First-principles data

Within DD-r2SCAN, the Ruᵢ defect in monoclinic HfO₂ (net spin 1 μB at charge +3 and 2 μB at charge +2) (remark: a lower electronic state was found; the spin is unsure; the host also self-traps holes; such values missed their lab check) is found to have a vertical optical emission energy, defect to valence band, charge +2 before capture of 0.80 eV and a vertical hole photoionization energy of the defect in charge state +3 of 4.39 eV.